Crystal	Symmetry	System	Theory	Remark	Formation energy E$_f$ [eV]
Al$_6$Ba$_5$	P$\bar{6}$m2	neutral vacancy on the Ba sublattice (VBa) (16-fold site), Al-rich limit, 33-atom supercell	PET-MAD-S 1.6 (machine-learned potential)	-	0.90
V$_3$TaTe$_8$	P$\bar{6}$m2	neutral vanadium-on-Te antisite defect (site 2 of 4), supercell size: 36 atoms, reference: pure elements	r²SCAN+D3(BJ)	doubtful: it includes the strain energy of another functional's geometry	3.06
Rh$_6$SrSbAs$_3$	P$\bar{6}$m2	neutral vacancy on the Rh sublattice (VRh) (11-fold site), supercell size: 33 atoms, reference: pure elements	optB88-vdW	doubtful: it includes the strain energy of another functional's geometry	0.12
AlAg$_3$	P4/mmm	neutral vacancy on the Ag sublattice (VAg) (site 3 of 4), Al-rich limit, 32-atom supercell	r2SCAN	-	0.63
Bi$_2$Se$_3$	R$\bar{3}$c	neutral Bi-on-Se antisite defect (BiSe), Se-rich limit, 30-atom supercell	r2SCAN	doubtful: it includes the strain energy of another functional's geometry	2.94
Ta4CuGa	P4/mcc	neutral Ta-on-Cu antisite, 24-atom cell, from the pure elements	r2SCAN	-	1.71
SnInAuZr	Pmmm	neutral Zr-on-Au antisite defect (ZrAu), supercell size: 32 atoms, reference: pure elements	LDA	doubtful: it includes the strain energy of another functional's geometry	0.37
MoW$_2$NbSe$_8$	Cm	neutral Nb-on-W antisite defect (NbW) (site 2 of 2), supercell size: 24 atoms, reference: pure elements	MACE-MPA-0 (machine-learned potential)	doubtful: it includes the strain energy of another functional's geometry	-0.83